DFT results

| Formula | System | Theory | Remark | Result |
|---|---|---|---|---|
| clean ruthenium (0001) surface | reaction [C6H5N]H* + Rh(acac)3 → [C6H5N]Rh(acac)2* + Hacac (Rh(acac)3 = tris(acetylacetonato)rhodium) at a full inhibitor layer of aniline (bound by aniline → C6H6N* + ½ H2; 1.9 per nm²), cell footprint 1.57 nm², gas pressure set to 10 Pa | transition-state theory on rev-vdW-DF2//r2SCAN+rVV10 | not checked against measurements; the top may be a constrained point on the way into the layer; with estimated vibrations | lg(r_net / s⁻¹) per site, competing pathways excluded, T = 150 °C -11.6; lg(r_net / s⁻¹) per site, competing pathways excluded, T = 250 °C -10.6; lg(r_net / s⁻¹) per site, competing pathways excluded, T = 350 °C -9.8 |
| amorphous SiO2 with 4.1 OH per nm² | reaction [C10H22Si]H* + RuO4 → [C10H22Si]ORuO2(OH)* at a full inhibitor layer of (dimethylamino)dimethyl(octyl)silane (bound by SiMe2(nOct)(NMe2) + H* → SiC10H23* + C2H7N; 2.8 per nm²), 1.45 nm² cell, gas at 10 Pa | transition-state theory on HSE06-D3(BJ)//r2SCAN+rVV10 | not checked against measurements; its electronic state is in doubt; one patch of a glass that a learned potential made; the reference layer relaxed to a lower form; the slab has a lower form; with estimated vibrations | lg(r_net / s⁻¹) per site, competing pathways excluded, T = 150 °C -3.9; lg(r_net / s⁻¹) per site, competing pathways excluded, T = 250 °C -3.0; lg(r_net / s⁻¹) per site, competing pathways excluded, T = 350 °C -2.3 |
| bare W(110) | reaction HfCp2Cl2 → Hf(C5H5)2Cl* + Cl* (HfCp2Cl2 = dichlorobis(cyclopentadienyl)hafnium) at a full inhibitor layer of butanethiol (bound by BuSH → C4H9S* + ½ H2; 6.1 per nm²), less one molecule per cell,, 1.48 nm² cell, gas at 10 Pa | transition-state theory on r2SCAN+rVV10 | not checked against measurements; a product has no bond to the surface, and might desorb; from a constrained structure, not a true saddle; its electronic state is in doubt; the product can fall back, so it assumes a further step that takes 1 s; the reference layer relaxed to a lower form; with estimated vibrations | lg(r_net / s⁻¹) per site, competing pathways excluded, T = 150 °C -20.5; lg(r_net / s⁻¹) per site, competing pathways excluded, T = 250 °C -19.5; lg(r_net / s⁻¹) per site, competing pathways excluded, T = 350 °C -18.7 |
| amorphous HfO₂ with 6.7 OH/nm² | reaction Hf(NEtMe)4 → HfC12H32N4(H)* (in which the surface's O-H bond parts, with what it took from the surface in brackets; Hf(NEtMe)4 = tetrakis(ethylmethylamido)hafnium), cell footprint 1.19 nm², gas pressure set to 10 Pa | transition-state theory on r2SCAN+rVV10 | this method missed its lab check on sticking probabilities; crowded by its periodic images; includes a rearrangement of the surface; one patch of a glass that a learned potential made; the product can fall back, so it assumes a further step that takes 1 s; with estimated vibrations | lg(r_net / s⁻¹) per site, competing pathways excluded, T = 150 °C 4.1; lg(r_net / s⁻¹) per site, competing pathways excluded, T = 250 °C 4.1; lg(r_net / s⁻¹) per site, competing pathways excluded, T = 350 °C 3.6; lg(r_net / s⁻¹) per site, competing pathways excluded, T = 450 °C 0.8 |
| β-Si3N4(0001) with 6.0 OH and 6.0 NH per nm², carrying the product of O-H* + MoCp2H2 → O-MoH(C5H5)2* + H2 | reaction MoH(C5H5)2* + H2 → MoH2(C5H5)* + CpH, 1.50 nm² cell, gas at 10 Pa | transition-state theory on ωB97M-V//r2SCAN+rVV10 | not checked against measurements; the slab has a lower form; with estimated vibrations | lg(r_net / s⁻¹) per site, competing pathways excluded, T = 150 °C -28.5; lg(r_net / s⁻¹) per site, competing pathways excluded, T = 250 °C -22.6; lg(r_net / s⁻¹) per site, competing pathways excluded, T = 350 °C -18.6; lg(r_net / s⁻¹) per site, competing pathways excluded, T = 450 °C -15.7 |
| model ruthenium native oxide, disordered RuO₂ on Ru(0001), OH density 3.8 per nm² | reaction Ru(chd)(CO)3 → Ru(CO)3* + chd* (Ru(chd)(CO)3 = tricarbonyl(1,3-cyclohexadiene)ruthenium), cell footprint 1.57 nm², gas pressure set to 10 Pa | transition-state theory on r2SCAN+rVV10 | this method missed its lab check on sticking probabilities; a by-product's leaving isn't counted; a lower, reacted state exists; one patch of a glass that a learned potential made; the product can fall back, so it assumes a further step that takes 1 s; the saddle may be that of another motion; with estimated vibrations | lg(r_net / s⁻¹) per site, competing pathways excluded, T = 150 °C -8.5; lg(r_net / s⁻¹) per site, competing pathways excluded, T = 250 °C -7.7; lg(r_net / s⁻¹) per site, competing pathways excluded, T = 350 °C -8.8; lg(r_net / s⁻¹) per site, competing pathways excluded, T = 450 °C -9.7 |
| bare Ta(110) | reaction [C6H5N]H* + HfCl4 → [C6H5N]HfCl3* + HCl at a full inhibitor layer of aniline (bound by aniline → C6H6N* + ½ H2; 2.4 per nm²), 1.23 nm² cell, gas at 10 Pa | transition-state theory on rev-vdW-DF2//r2SCAN+rVV10 | not checked against measurements; with estimated vibrations | lg(r_net / s⁻¹) per site, competing pathways excluded, T = 150 °C -7.1; lg(r_net / s⁻¹) per site, competing pathways excluded, T = 250 °C -5.9; lg(r_net / s⁻¹) per site, competing pathways excluded, T = 350 °C -5.1 |
| clean molybdenum (110) surface | reaction MoF6 → MoF4* + F* + F* at a full inhibitor layer of butanal (bound by butanal → C4H7O* + ½ H2; 5.9 per nm²), cell footprint 1.54 nm², gas pressure set to 10 Pa | transition-state theory on rev-vdW-DF2//r2SCAN+rVV10 | not checked against measurements; each molecule is taken to wait as the bound ion; from a constrained structure, not a true saddle; the adsorbed precursor is ionized, so this holds only at about one per cell; the inhibitors move aside, over an unknown barrier; the top may be a constrained point on the way into the layer; with estimated vibrations | lg(r_net / s⁻¹) per site, competing pathways excluded, T = 250 °C -7.6; lg(r_net / s⁻¹) per site, competing pathways excluded, T = 400 °C -5.4; lg(r_net / s⁻¹) per site, competing pathways excluded, T = 550 °C -4.2 |
| bare TiN(100) | reaction CHO2* + H2 → HCOOH + H* at a full inhibitor layer of HCOOH (bound by HCOOH → CHO2* + ½ H2; 5.6 per nm²), 1.78 nm² cell, gas at 10 Pa | transition-state theory on r2SCAN+rVV10 | this method missed its lab check on layers' densities and losses; a higher saddle may lie on the way | lg(r_net / s⁻¹) per site, competing pathways excluded, T = 150 °C -26.9; lg(r_net / s⁻¹) per site, competing pathways excluded, T = 250 °C -20.3; lg(r_net / s⁻¹) per site, competing pathways excluded, T = 350 °C -15.8; lg(r_net / s⁻¹) per site, competing pathways excluded, T = 450 °C -12.6 |
| Mo native oxide, modeled as a-MoO₃ with 4.1 OH/nm² | reaction O-H* + HfCl4 → O-HfCl3* + HCl at a full inhibitor layer of ethanol (bound by EtOH + OH* → C2H5O* + H2O; 3.4 per nm²), less one molecule per cell,, cell footprint 1.46 nm², gas pressure set to 10 Pa | transition-state theory on rev-vdW-DF2//r2SCAN+rVV10 | not checked against measurements; from a constrained structure, not a true saddle; one patch of a glass that a learned potential made; the products lie above the transition state; with estimated vibrations | lg(r_net / s⁻¹) per site, competing pathways excluded, T = 150 °C 0.2; lg(r_net / s⁻¹) per site, competing pathways excluded, T = 250 °C 2.4; lg(r_net / s⁻¹) per site, competing pathways excluded, T = 350 °C 2.4 |
| (2×1)-reconstructed Si₀.₅Ge₀.₅(100) with each dimer atom capped by one H | reaction Ge-H* + MoF6 → Ge-MoF5* + HF, cell footprint 1.22 nm², gas pressure set to 10 Pa | transition-state theory on optB88-vdW//r2SCAN+rVV10 | r2SCAN+rVV10 missed its lab check on sticking probabilities; a higher saddle may lie on the way; an electron probably moves on adsorption; one random arrangement of the alloy; the path was followed in a higher electronic state; with estimated vibrations | lg(r_net / s⁻¹) per site, competing pathways excluded, T = 150 °C -9.2; lg(r_net / s⁻¹) per site, competing pathways excluded, T = 250 °C -7.5; lg(r_net / s⁻¹) per site, competing pathways excluded, T = 350 °C -6.2; lg(r_net / s⁻¹) per site, competing pathways excluded, T = 450 °C -5.3 |
| clean copper (111) surface | reaction Si(OH)(OtBu)3 → C12H27O4Si* + H* (by O-H scission; Si(OH)(OtBu)3 = tris(tert-butoxy)(hydroxy)silane) at a full inhibitor layer of butanethiol (bound by BuSH → C4H9S* + ½ H2; 6.1 per nm²), less one molecule per cell,, cell footprint 1.48 nm², gas pressure set to 10 Pa | transition-state theory on optB88-vdW//r2SCAN+rVV10 | not checked against measurements; a surface atom is drawn up, over an unknown barrier; from a constrained structure, not a true saddle; the final products' energy is unknown; the inhibitors move aside, over an unknown barrier; with estimated vibrations | lg(r_net / s⁻¹) per site, competing pathways excluded, T = 150 °C -23.8; lg(r_net / s⁻¹) per site, competing pathways excluded, T = 250 °C -19.6; lg(r_net / s⁻¹) per site, competing pathways excluded, T = 350 °C -16.7 |